According to DFT-r2SCAN, As4 Mn1 Rh3 Sr2 (space group P-4m2) has an average atomic basin volume of strontium from Bader analysis of 17.7 Å^3, an average atomic basin volume of manganese from Bader analysis of 13.8 Å^3, an average atomic basin volume of rhodium from Bader analysis of 19.9 Å^3 and an average atomic basin volume of arsenic from Bader analysis of 20.8 Å^3.

According to DFT-r2SCAN, LaAc3Al4O12 (space group R-3m) has an average atomic basin volume of lanthanum from Bader analysis of 17.0 Å^3, an average atomic basin volume of aluminum from Bader analysis of 3.2 Å^3, an average atomic basin volume of actinium from Bader analysis of 18.5 Å^3 and an average atomic basin volume of oxygen from Bader analysis of 11.8 Å^3.

According to r2SCAN+rVV10, Ag2 Si1 Te4 Zn1 (space group I-4) has an average atomic basin volume of silver from Bader analysis of 24.9 Å^3, an average atomic basin volume of zinc from Bader analysis of 16.9 Å^3, an average atomic basin volume of silicon from Bader analysis of 16.6 Å^3 and an average atomic basin volume of tellurium from Bader analysis of 37.9 Å^3.

At the r2SCAN+rVV10 level, Br12 Cs1 Na3 Pb4 (space group Im-3) shows an average atomic basin volume of cesium from Bader analysis of 40.8 Å^3, an average atomic basin volume of sodium from Bader analysis of 11.0 Å^3, an average atomic basin volume of lead from Bader analysis of 24.8 Å^3 and an average atomic basin volume of bromine from Bader analysis of 42.9 Å^3.

According to DFT-r2SCAN, Ir1 S5 Y6 (space group C2/m) has an average atomic basin volume of yttrium from Bader analysis of 15.2 Å^3, an average atomic basin volume of iridium from Bader analysis of 34.5 Å^3 and an average atomic basin volume of sulfur from Bader analysis of 27.7 Å^3.

At the DFT-r2SCAN level, Ba2ScTaS6 (space group P21/c) shows an average atomic basin volume of barium from Bader analysis of 26.0 Å^3, an average atomic basin volume of scandium from Bader analysis of 10.0 Å^3, an average atomic basin volume of tantalum from Bader analysis of 11.8 Å^3 and an average atomic basin volume of sulfur from Bader analysis of 27.7 Å^3.

At the DFT-r2SCAN level, Y2HfN3 (space group Immm) shows an average atomic basin volume of yttrium from Bader analysis of 12.7 Å^3, an average atomic basin volume of hafnium from Bader analysis of 11.7 Å^3 and an average atomic basin volume of nitrogen from Bader analysis of 14.5 Å^3.

According to DFT-r2SCAN, Pb3 S12 Sn3 Y2 (space group Pmc2$_{1}$) has an average atomic basin volume of lead from Bader analysis of 23.3 Å^3, an average atomic basin volume of yttrium from Bader analysis of 14.6 Å^3, an average atomic basin volume of tin from Bader analysis of 15.3 Å^3 and an average atomic basin volume of sulfur from Bader analysis of 26.6 Å^3.

According to DFT-r2SCAN, C1 La4 O1 S2 (space group P2/m) has an average atomic basin volume of lanthanum from Bader analysis of 21.9 Å^3, an average atomic basin volume of carbon from Bader analysis of 20.4 Å^3, an average atomic basin volume of oxygen from Bader analysis of 15.7 Å^3 and an average atomic basin volume of sulfur from Bader analysis of 27.2 Å^3.

According to DFT-r2SCAN, Fe1 Mn2 (space group Cm) has an average atomic basin volume of manganese from Bader analysis of 12.8 Å^3 and an average atomic basin volume of iron from Bader analysis of 13.3 Å^3.

At the r2SCAN+rVV10 level, Na1 Pa1 Rb2 S4 (space group P2/m) shows an average atomic basin volume of rubidium from Bader analysis of 27.9 Å^3, an average atomic basin volume of sodium from Bader analysis of 9.3 Å^3, an average atomic basin volume of protactinium from Bader analysis of 19.2 Å^3 and an average atomic basin volume of sulfur from Bader analysis of 34.2 Å^3.

According to r2SCAN+rVV10, C$_{12}$H$_{12}$MnN$_{10}$O$_{2}$S$_{2}$ (space group P2$_{1}$/c) has an average atomic basin volume of manganese from Bader analysis of 10.1 Å^3, an average atomic basin volume of carbon from Bader analysis of 9.2 Å^3, an average atomic basin volume of oxygen from Bader analysis of 18.7 Å^3, an average atomic basin volume of nitrogen from Bader analysis of 15.0 Å^3, an average atomic basin volume of hydrogen from Bader analysis of 4.7 Å^3 and an average atomic basin volume of sulfur from Bader analysis of 31.1 Å^3.

At the DFT-r2SCAN level, V4Cr5Al (space group P4/mmm) shows an average atomic basin volume of vanadium from Bader analysis of 11.7 Å^3, an average atomic basin volume of chromium from Bader analysis of 14.4 Å^3 and an average atomic basin volume of aluminum from Bader analysis of 12.6 Å^3.

According to DFT-r2SCAN, Au2 Cu1 (space group I4/mmm) has an average atomic basin volume of copper from Bader analysis of 10.9 Å^3 and an average atomic basin volume of gold from Bader analysis of 17.9 Å^3.

At the DFT-r2SCAN level, YMg3 (space group Pm-3m) shows an average atomic basin volume of yttrium from Bader analysis of 23.4 Å^3 and an average atomic basin volume of magnesium from Bader analysis of 26.0 Å^3.

At the DFT-r2SCAN level, CaAu2Ga5 (space group C2/m) shows an average atomic basin volume of calcium from Bader analysis of 14.6 Å^3, an average atomic basin volume of gold from Bader analysis of 25.8 Å^3 and an average atomic basin volume of gallium from Bader analysis of 17.5 Å^3.

At the DFT-r2SCAN level, Au1 Ta2 Zn1 (space group Cmm2) shows an average atomic basin volume of tantalum from Bader analysis of 16.8 Å^3, an average atomic basin volume of gold from Bader analysis of 19.4 Å^3 and an average atomic basin volume of zinc from Bader analysis of 14.0 Å^3.

According to DFT-r2SCAN, lithium tetrafluoroberyllate (space group R-3) has an average atomic basin volume of lithium from Bader analysis of 3.0 Å^3, an average atomic basin volume of beryllium from Bader analysis of 1.3 Å^3 and an average atomic basin volume of fluorine from Bader analysis of 16.2 Å^3.

According to r2SCAN+U, Cu1 F6 Ga1 Na1 (space group C2/c) has an average atomic basin volume of sodium from Bader analysis of 8.4 Å^3, an average atomic basin volume of copper from Bader analysis of 8.9 Å^3, an average atomic basin volume of gallium from Bader analysis of 6.5 Å^3 and an average atomic basin volume of fluorine from Bader analysis of 14.7 Å^3.

According to DFT-r2SCAN, Ti5Fe4Al (space group P4/mmm) has an average atomic basin volume of titanium from Bader analysis of 10.5 Å^3, an average atomic basin volume of iron from Bader analysis of 17.1 Å^3 and an average atomic basin volume of aluminum from Bader analysis of 18.7 Å^3.

At the DFT-r2SCAN level, Li4BiSc3S8 (space group R-3m) shows an average atomic basin volume of lithium from Bader analysis of 3.8 Å^3, an average atomic basin volume of bismuth from Bader analysis of 19.6 Å^3, an average atomic basin volume of scandium from Bader analysis of 10.2 Å^3 and an average atomic basin volume of sulfur from Bader analysis of 29.6 Å^3.

According to DFT-r2SCAN, Al1 Pd8 Zn2 (space group C2/m) has an average atomic basin volume of palladium from Bader analysis of 16.3 Å^3, an average atomic basin volume of zinc from Bader analysis of 11.1 Å^3 and an average atomic basin volume of aluminum from Bader analysis of 7.1 Å^3.

According to DFT-r2SCAN, B1 N1 Ni1 Zr1 (space group P4/nmm) has an average atomic basin volume of zirconium from Bader analysis of 11.4 Å^3, an average atomic basin volume of nickel from Bader analysis of 10.6 Å^3, an average atomic basin volume of boron from Bader analysis of 6.3 Å^3 and an average atomic basin volume of nitrogen from Bader analysis of 12.3 Å^3.

According to DFT-r2SCAN, Ca1 Sc3 Se4 (space group Cmmm) has an average atomic basin volume of calcium from Bader analysis of 12.8 Å^3, an average atomic basin volume of scandium from Bader analysis of 11.9 Å^3 and an average atomic basin volume of selenium from Bader analysis of 30.9 Å^3.